First-principles data

solid CuO (space group P21/c), etch reaction CuO(s) + 2 Hacac(g) → Cu(acac)2(g) + H2O(g) / RPBE//r²SCAN+rVV10 (remark: only r2SCAN+rVV10 has a lab check's verdict; r2SCAN+rVV10 distorts this crystal's cell) / overall energy of reaction per atom etched: -0.29 eV